First-principles data

With r2SCAN+rVV10, we obtain for tetrakis(ethylmethylamido)hafnium adsorbed on a full inhibitor layer of butanethiol (bound by BuSH → C4H9* + S* + ½ H2; 2.7 per nm²), less one molecule per cell, on bare W(110) (1.48 nm² cell) a minimum interatomic distance between H of the adsorbed molecule and W of the substrate surface of 2.23 Å, a vertical position of the precursor's Hf atom relative to the topmost non-hydrogen atom of the unperturbed layer, positive above of 1.3 Å and a Q$_{Bader}$(adsorbate) of -0.02 e.